DFT results

AuPt2HfLi2 (P4/mmm, #123) / r2SCAN meta-GGA / magnetic moment per atom: 0.00 μB/atom
stannite ZnCu2SiTe4 / r2SCAN+rVV10 / magnetic moment per atom: 0.00 μB/atom
Sn6Cu6Pb3Sr3Ba6Sb2S32 (P1, #1) / HSE06 hybrid DFT / magnetic moment per atom: 0.00 μB/atom
Cu3Mg (Pm-3m, #221) / r2SCAN meta-GGA / magnetic moment per atom: 0.00 μB/atom
Zr7N8 (Fm-3m) / r2SCAN meta-GGA / magnetic moment per atom: 0.00 μB/atom
TaLuNaK3O6 (C2, #5) / r2SCANh / magnetic moment per atom: 0.00 μB/atom
Bi8SnSe (R3m, #160) / r2SCAN+rVV10 / magnetic moment per atom: 0.00 μB/atom
Pt2P2HS2Cl (Pc, #7) / r2SCAN meta-GGA / magnetic moment per atom: 0.00 μB/atom
ZnZr2 (I4/mmm, #139) / r2SCAN meta-GGA / magnetic moment per atom: 0.00 μB/atom
ScCsO2 (Pbca, #61) / r2SCAN+rVV10 / magnetic moment per atom: 0.00 μB/atom
Ti2CS MAX phase / r2SCAN meta-GGA / magnetic moment per atom: 0.00 μB/atom
marcasite-type ruthenium ditelluride / r2SCAN+rVV10 / magnetic moment per atom: 0.00 μB/atom